Simulation summary

PET-OMat-S (machine-learned potential) run on tetragonal Mg3Cd3S4Se2 (P4mm, #99) finished: G_Hill = 36.97 GPa, VRH Young's modulus = 93.34 GPa, elastic constant C11 = 115.6 GPa, elastic constant C12 = 40.01 GPa, elastic constant C13 = 40.60 GPa, elastic constant C33 = 116.0 GPa
DFT-r2SCAN run on beta-molybdenum diboride (R-3m, #166) finished: lowest zone-center optical phonon frequency (negative if imaginary) = 192.3 cm^-1
DFT-HSE06 run on monoclinic Al3PAsSb (Cm, #8) finished: average volume per atom = 24 A^3/atom
DFT-PBEsol run on Ni2ZnGe (Fm-3m) finished: calculated energy gap = 0.0 eV
DFT-HSE06 run on Cu2CrS4 (I-42m) finished: calculated energy gap = 1.2 eV
DFT-r2SCAN run on Fe2Ni (Fd-3m) finished: total magnetic moment per atom = 2.1 μB/atom
DFT-r2SCAN run on cubic La3CAs (Pm-3m, #221), at the lattice parameters of La3CSb finished: DOS near E_F (about ±0.2 eV) = 0.727 states/eV per atom, polarization-averaged intraband plasma energy = 4.271 eV, orientationally averaged ρλ figure of merit = 14.34 10⁻¹⁶ Ω m²
DFT-PBEsol run on trigonal TiTaN2 (P-3m1, #164) finished: Θ_D (elastic) = 689.2 K